Simulation summary

Task: estimate the DFT-PBEsol result for the (11-20) surface of YInSnBr6 (P312) (14.8 Å film).
Answer: mean distance to the nearest neighbour 2.780 Å, distance between the film's outermost nuclei 13.78 Å and shortest distance between two atoms 2.664 Å

Task: estimate the DFT-r2SCAN result for the BaPt (11-20) surface (P6_3/mmc, hexagonal) (10.0 Å thick).
Answer: mean distance to the nearest neighbour 2.889 Å, distance between the film's outermost nuclei 7.847 Å and shortest distance between two atoms 2.731 Å

Q: What does DFT-HSE06 give for the CdZn4S5 (1 0 0) surface (Imm2, orthorhombic) (7.7 Å thick)?
A: The mean distance to the nearest neighbour is 2.309 Å, the distance between the film's outermost nuclei is 6.226 Å and the shortest distance between two atoms is 2.267 Å.

Task: estimate the DFT-PBEsol result for the (100) surface of Ni7Zn3 (C2/m) (12.4 Å film).
Answer: mean distance to the nearest neighbour 2.434 Å, distance between the film's outermost nuclei 11.12 Å and shortest distance between two atoms 2.375 Å